Calculated properties

Q: What does RPBE//rev-vdW-DF2 give for the reaction Ir(EtCp)(cod)* → Ir(EtCp)* + cod* on Ir(111) precovered with 3.7 NH per nm² (1.61 nm² cell, cod: 1,5-cyclooctadiene) (remark: the layer has a lower arrangement that the search missed; the search may have missed a lower arrangement of the layer; only an estimate, as no saddle converged; DFT didn't follow the whole path; the reactant is unbound in this method, so this means little)?
A: The intrinsic activation energy of the surface step, from the adsorbed reactant is 3.26 eV.